First-principles data

crystal & symmetry & system & method & remark & result \\
\hline
cobalt (Co) & No. 225 & solute Sn on the (111) surface, surface: vicinal (332) (unreconstructed), step: B (close-packed, triangular microfacet), terrace width: 11.3 Å, coverage: 1 Sn/7.3 Å of step, configuration: step-attached adatom & r2SCAN+rVV10 on rescaled PBEsol geometries & - & magnetic moment on the Sn atom 0.1 μB \\
m-phase Hf₀.₅Zr₀.₅O₂ (P21/c) containing yttrium at 6.25% and tantalum at 6.25% of all cations & - & on a (001) polar-phase template at +2% epitaxial strain, in its own energetically favored orientation, one Hf₁₄Zr₁₄Y₂Ta₂O₆₄ quasirandom configuration & DFT-LDA & not checked against measurements & relative energy (polar Pca2_1 film = 0) -70.1 meV per formula unit \\
non-crystalline In–Ga–Zn oxide with [In]:[Ga]:[Zn] = 3:2:1 & - & O atom (neighbours In at 2.07 Å (which has 5 O), In at 2.16 Å (5 O), In at 2.17 Å (5 O), In at 2.30 Å (5 O)), sample 6, generated by quenching, no defect introduced & LAK ΔSCF on r2SCAN geometries & not checked against measurements; a learned potential made the glass & O 1s binding energy relative to the average for oxygen in the defect-free film 0.09 eV \\
Cd-substituted wurtzite ZnS (41.7% cation-site substitution) & - & cell and ions relaxed to zero stress, one Zn₂₈Cd₂₀S₄₈ SQS cell, single ferroelectric domain & DFT (PBEsol) & not checked against measurements & piezoelectric charge coefficient (d33) 4.3 pm/V; piezoelectric charge coefficient (d31) -2.5 pm/V; piezoelectric charge coefficient (d15) -6.5 pm/V; d33,f piezo coefficient of a clamped thin film (c-axis direction) 2.39 pm/V \\
Si₂₈B₆P₄O₇₅ glass (a borophosphosilicate with Si, B and P in the atomic proportions 14:3:2) & - & reaction Si-O + HCl → Si-Cl + H-O of one molecule with one Si-O bond, representative scissile bond of 1.6 Å, attacked Si center 4-fold coordinated by O, departing O 2-fold by Si with a bond angle of 138° & PBE0-D3(BJ) on r2SCAN+rVV10 geometries & the glass is a bond-switching model & calculated Γ-point band gap of the cell before the molecule is introduced 7.63 eV; calculated Γ-point band gap of the supercell in the pre-reaction complex 7.63 eV \\
fluorinated α-Al₂O₃(0001) with 5.1 singly coordinated and 5.1 bridging F per nm² & - & recoil ejection of AlF from the surface, one trajectory at a recoil energy of 33.07 eV, collective outward-normal kick to AlF including bridging ligands, 5 Al-O and 2 F-Al surface bonds, Al 3.24 Å below the highest atom, 1.37 nm² cell, 0 K, departing species defined as the kicked atoms and any ligands hanging on them, excluding any that split off & r2SCAN molecular dynamics & - & rise of the departing fragment at a time of 4.61 fs 0.54 angstrom; rise of the departing fragment at a time of 9.43 fs 1.06 angstrom; rise of the departing fragment at a time of 13.72 fs 1.50 angstrom; rise of the departing fragment at a time of 19.09 fs 2.01 angstrom; rise of the departing fragment at a time of 24.79 fs 2.52 angstrom; rise of the departing fragment at a time of 31.21 fs 3.06 angstrom \\
β-Si₃N₄(0001) (NH₂: 6.0 nm⁻², NH: 6.0 nm⁻²) & - & band of the antisymmetric C-H stretch of CH3 bonded to N (the higher in wavenumber of 2 such; 2 modes per cell) at the reacting site before the step N-Hf(NH2)(NMe2)2* + NH3 → N-Hf(NH2)2(NMe2)* + HNMe2 (earlier: Hf(NMe2)4 binds at N-H and loses NMe2 as HNMe2, then NH3 replaces the grafted group's NMe2 with NH2, releasing HNMe2), lateral cell size 1.5 nm² & rev-vdW-DF2 & not checked against measurements & IR intensity per cell with the field normal to the surface 4.0 km/mol \\
gas-phase ligand exchange Ti(N(CH3)2)2Cl2 + SiH3N(CH3)2 → Ti(N(CH3)2)3Cl + SiH3Cl & - & - & PBE0-D3(BJ)//ωB97X-D3(BJ) & not checked against measurements & enthalpy change from reactants to products at 298 K 27.4 kJ mol⁻¹ \\
clean Ni(111) single-crystal surface & - & ordered monolayer of the phosphonic acid C11H26NO3P (R-PO(OH)2 → RPO3H* + ½ H2, R = 11-aminoundecyl), packing density 3.21 molecules/nm², 1 per supercell & rev-vdW-DF2 & not checked against measurements & energy of reaction per attached molecule starting from the unfunctionalised substrate and the gas (negative if downhill) -2.39 eV; area-normalized reaction energy with respect to the uncoated substrate and the vapor (negative values favorable) -7.7 eV/nm²; substrate work function before coating 5.37 eV \\
hydroxylated β-Ga2O3(010), with 5.8 terminal OH and 5.8 bridging OH per nm² & - & reaction O-H* + WF6 → O-WF5* + HF (first ligand exchange), 1.37 nm² cell & HSE06-D3(BJ)//r2SCAN+rVV10 & not checked against measurements & reaction energy from separated reactants to separated products -0.66 eV; best-site reaction energy including product desorption, from separated reactants to separated products (best of the sites found) -1.05 eV; reaction energy from separated reactants to adsorbed products, before desorption -1.15 eV; energy needed to release the adsorbed product into the gas phase 0.49 eV \\
SiH₃N(CH₃)₂ adsorbed on the Si-terminated NbSi₂(101̄2) surface precovered with 13.7 Si atoms/nm² & - & simulation cell of 1.53 nm² in the surface plane & RPBE//rev-vdW-DF2 & the same calculation in rev-vdW-DF2 missed its lab check on clean surfaces; the surface itself rearranges; an adsorbed state may be short-lived; it may split as it lands; the layer has a lower arrangement that the search missed; it binds differently on the clean surface & weakening of adsorption relative to the clean surface (positive if weaker) 0.59 eV \\
clean Ag(111) single-crystal surface & - & ordered monolayer of the alkyne C20H38 (R-C≡CH → RCC* + ½ H2, R = octadecyl), packing density 4.63 molecules/nm², 1 per supercell & BEEF-vdW on rev-vdW-DF2 geometries & not checked against measurements & energy of reaction per attached molecule starting from the unfunctionalised substrate and the gas (negative if downhill) -0.78 eV; substrate work function before coating 4.64 eV \\